{"formula": "zero-bias junction of w-Al0.67Sc0.33N(0001) with Ti-terminated TiN(111) on both sides", "case": "8 cation planes thick, ordered alloy with zigzag chains of the rarer cation, rock-salt TiN strained to fit the film, abrupt single-domain model, with Ta in place of the metal of the electrode's first plane at its top interface, at the top electrode", "xc": "TASK on r2SCAN+rVV10 geometries", "remark": "the same calculation in r2SCAN+rVV10 missed its lab check; the electrode is strained by up to 5.6%; an electrode reconstructed; includes any change in the interface's bonding", "n-type Schottky barrier for P away from the electrode relative to P toward it [eV]": -0.87}
{"formula": "short-circuited TaN(111)/Hf0.5Zr0.5O2(001)/TaN(111) capacitor with a polar Pca2_1 film and Ta-terminated electrodes", "case": "8 cation planes thick, ordered alloy, rock-salt TaN strained to fit the film, abrupt single-domain model, polarization counted from cubic fluorite, with 1 O removed for each outermost cation at its top interface, at the bottom electrode", "xc": "LDA on r2SCAN+rVV10 geometries", "remark": "the same calculation in r2SCAN+rVV10 missed its lab check; an electrode reconstructed; includes any change in the interface's bonding", "n-type Schottky barrier for P away from the electrode relative to P toward it [eV]": -0.84}
{"formula": "ferroelectric orthorhombic (Pca2_1) Hf0.5Zr0.5O2(001) sandwiched between short-circuited Si-terminated CoSi2(001) electrodes", "case": "8 cation planes thick, ordered alloy, fluorite-type CoSi2 strained to fit the film, abrupt single-domain model, polarization counted from cubic fluorite, with 1 O removed for each outermost cation at its top interface, at the bottom electrode", "xc": "TASK on r2SCAN+rVV10 geometries", "remark": "the same calculation in r2SCAN+rVV10 missed its lab check; the electrode is strained by up to 5.1%; electrons in the film probably pin an interface's barrier; includes any change in the interface's bonding", "n-type Schottky barrier for P away from the electrode relative to P toward it [eV]": -0.37}
{"formula": "a shorted capacitor of polar (Pca21) Hf0.5Zr0.5O2 (001) between Ti-ended TiN(111) electrodes", "case": "8 cation planes thick, ordered alloy, rock-salt TiN strained to fit the film, abrupt single-domain model, polarization counted from cubic fluorite, with Nb in place of the metal of the electrode's first plane at its top interface, at the top electrode", "xc": "TASK on r2SCAN+rVV10 geometries", "remark": "the same calculation in r2SCAN+rVV10 missed its lab check; includes any change in the interface's bonding", "n-type Schottky barrier for P away from the electrode relative to P toward it [eV]": -0.93}
{"formula": "(001)-oriented polar orthorhombic Hf0.5Zr0.5O2 (space group Pca2_1) between short-circuited (110)-oriented molybdenum electrodes", "case": "8 cation planes thick, ordered alloy, bcc Mo strained to fit the film, abrupt single-domain model, polarization counted from cubic fluorite, with 1/2 O removed for each outermost cation at its top interface, at the top electrode", "xc": "PBEsol on r2SCAN+rVV10 geometries", "remark": "the same calculation in r2SCAN+rVV10 missed its lab check; includes any change in the interface's bonding", "n-type Schottky barrier for P away from the electrode relative to P toward it [eV]": 0.33}
{"formula": "a shorted capacitor of polar (Pca21) Hf0.5Zr0.5O2 (111) between Ru(0001) electrodes", "case": "6 cation planes thick, ordered alloy, hcp Ru strained to fit the film, abrupt single-domain model, polarization counted from cubic fluorite, with In in place of all the outermost cations and 1/2 O removed for each outermost cation at its top interface, at the top electrode", "xc": "PBEsol with a finer k-mesh on r2SCAN+rVV10 geometries", "remark": "the same calculation in r2SCAN+rVV10 missed its lab check; includes any change in the interface's bonding", "n-type Schottky barrier for P away from the electrode relative to P toward it [eV]": -0.20}
{"formula": "short-circuited MIM structure (insulator: wurtzite ZnO(0001), electrodes: CoAl(110))", "case": "8 cation planes thick, CsCl-type CoAl strained to fit the film, single domain", "xc": "r2SCAN+rVV10", "remark": "this method missed its lab check; an interface reacted; carriers spilled into the film in r2SCAN+rVV10, so barriers and fields reflect a pinned band edge, not the interface; includes any change in the interface's bonding", "n-type Schottky barrier for P away from the electrode relative to P toward it [eV]": -1.20, "λ_eff of the electrode/film interface [angstrom]": -0.058}
{"formula": "zero-bias junction of w-GaN(0001) with N-terminated HfN(111) on both sides", "case": "single-domain slab with 8 cation planes, HfN in the NaCl structure strained to fit it, atomically abrupt interfaces", "xc": "r2SCAN+rVV10", "remark": "this method missed its lab check; an electrode reconstructed; sensitive to the k-mesh; a band edge is near the Fermi level in r2SCAN+rVV10, so carriers may spill into the film; electrons in the film probably pin an interface's barrier; includes any change in the interface's bonding", "n-type Schottky barrier for P away from the electrode relative to P toward it [eV]": -0.38}
{"formula": "tetragonal (P4mm) BaTiO3(001) sandwiched between short-circuited Pt(001) electrodes", "case": "t = 25 cation planes, BaO termination, face-centred cubic Pt electrodes at the film's in-plane lattice constant, abrupt monodomain slab", "xc": "PBEsol on r2SCAN+rVV10 geometries", "remark": "the same calculation in r2SCAN+rVV10 missed its lab check; includes any change in the interface's bonding", "n-type Schottky barrier for P away from the electrode relative to P toward it [eV]": -0.44}